{"compound": "tetragonal GaZn2BaGe", "space_group": "I-4m2, tetragonal", "system": "lattice fixed to that of BaAu2GaGe", "method": "r2SCAN meta-GGA", "density of electronic states g(E) within roughly 0.2 eV on either side of the Fermi level [states/eV per atom]": 0.407, "directionally averaged bare plasma frequency [eV]": 4.284, "intraband plasma energy for polarisation parallel to the basal plane [eV]": 4.452, "unscreened plasma frequency along c [eV]": 3.927, "orientation-averaged ρλ product [10⁻¹⁶ Ω m²]": 18.14, "resistivity–mean free path product in the basal plane [10⁻¹⁶ Ω m²]": 16.73}
{"compound": "monoclinic In2Al2NP3", "space_group": "Cm, monoclinic", "method": "SOGGA", "average volume per atom [A^3/atom]": 19.6}
{"compound": "GeSi11C2", "space_group": "R3m", "system": "-0.8% uniaxial strain along [0001]", "method": "SevenNet-0 (machine-learned potential)", "E_strain [meV per atom]": 0.443, "stress along the uniaxial loading direction (positive for tension) [GPa]": -1.024}
{"compound": "Cd2Mn2SeTe3", "space_group": "P3m1", "system": "on the lattice of Cd2Zn2SeTe3", "method": "HSE06 hybrid DFT", "calculated energy band gap [eV]": 1.47}